Calculated properties

1. Sc3As2S (Immm), (010) surface, 5.3 Å film: LDA (remark: doubtful: it includes the strain energy of another functional's geometry) surface energy γ 0.89 J m⁻²
2. At2Cd (No. 166), neutral Cd monovacancy (V_{Cd}) (site 1 of 2), supercell of 24 atoms: HSE06+D3(BJ) theoretical maximum gap around the Fermi energy 1.761 eV, theoretical electronic gap between occupied and empty levels 0.000 eV, net spin magnetization integrated over the cell 2 μ_B, highest spin magnetic moment among all atomic sites 0.257 μ_B
3. In2Ir3Zr2 (No. 166), neutral Zr monovacancy (V_{Zr}), supercell of 28 atoms: r2SCAN+D3(BJ)-ATM density of states N(E) averaged over approximately EF ± 0.4 eV 0.400 states/eV per atom
4. AlMoRh2 (No. 123), neutral O interstitial (O_{i}), supercell of 32 atoms: r²SCAN displacement d_max of the most displaced host atom 0.449 Å
5. BaNb2O8Zr (No. 164): r²SCAN hole effective mass mh* harmonically averaged over directions 2.876 m₀
6. Mo2O6V (No. 136), (001) slab, 12.5 Å slab: BEEF-vdW theoretical VBM–CBM gap 0.00 eV
7. CoRuTaTi (No. 47), Co-site Fe (Fe_{Co}), 1 of 8 replaced: GGA-PBEsol substitutional energy -0.16 eV
8. HfVGe (P4/nmm), (001) surface, 7.2 Å film: r²SCAN theoretical VBM–CBM gap 0.00 eV
9. ordered W0.25Mo0.75Se1.25Te0.75 (No. 1), Te-site As (As_{Te}) (next to 2 Mo and 1 W), 1 of 6 replaced: rVV10 (remark: doubtful: it relaxed to a cell whose proportions differ from the given one's by over 8%) theoretical maximum gap around the Fermi energy 0.610 eV, theoretical electronic gap between occupied and empty levels 0.000 eV
10. IrNi3Si4 (R3), neutral Ni vacancy, 32-atom cell: HSE density of states N(E) averaged over approximately EF ± 0.4 eV 0.205 states/eV per atom
11. CoF6KRb (No. 216): TM magnetic moment per atom 0.11 μB per atom
12. HgBiAs (P3m1), (11-20) surface, 6.1 Å film: HSE (remark: doubtful: this k-mesh is coarse for a metal) ionization potential 4.59 eV
13. CrPd2Au6 (C2/m), (010) surface, 4.0 Å film: GGA-PBEsol (remark: not the ground state) density of states N(E) averaged over approximately EF ± 0.2 eV 0.828 states/eV per atom, spin polarization near the Fermi level 54.21 %, highest spin magnetic moment among all atomic sites 3.564 μ_B
14. N2Zr3 (No. 71): HSE theoretical VBM–CBM gap 0.00 eV
15. As2Cu4Y (No. 136), (100) slab, 11.0 Å slab: r²SCAN nearest-neighbor distance averaged over all atoms 2.501 Å, extent of the slab's atomic coordinates along the surface normal 10.47 Å, closest atom–atom distance 2.389 Å
16. Fe2NiPt (No. 139), neutral Pt monovacancy (V_{Pt}), 32-atom host supercell, chemical potentials taken from the elemental phases: GGA-PBEsol E_form 2.92 eV